Calculated properties

Compound; Case; Functional; Remark; Result
otherwise H-covered Ge(110); "reaction SiCl3* + H* → SiCl2* + HCl(g) (elimination from an adsorbed fragment; the group's Cl leaves with the other site's H) at two bonded surface atoms (Ge-SiCl3 and Ge-H), 1.36 nm² cell"; rev-vdW-DF2//r2SCAN+rVV10; "not checked against measurements; a state with two lone dangling bonds may have a lower, spin-polarized form"; "E_act 2.06 eV; energetic span of the reaction path, desorption included (largest rise from any state to a later one) 2.14 eV"
hydroxylated α-cristobalite SiO2(101) (4.9 OH/nm², single silanols); etch step (*CH2)SiF3 + H2O(g) → *CH3 + SiF3(OH)(g) (H2O breaking the last Si-C back bond), 1.63 nm² cell; HSE06-D3(BJ)//r2SCAN+rVV10; r2SCAN+rVV10 missed its lab check on barriers; "Ea (from the adsorbed state) 2.08 eV; barrier height relative to the separated reactants 1.51 eV; backward barrier from the surface-bound products 2.77 eV"